Q: What does r²SCAN give for GaSb (F-43m) with Be on 3.12% of the Ga sites (5.5×10²⁰ cm⁻³) (periodic array of neutral dopants, at the undoped r2SCAN+rVV10 lattice) (remark: not checked against measurements)?
A: The calculated bandgap variation arising from impurity-induced lattice strain alone is 0.065 eV.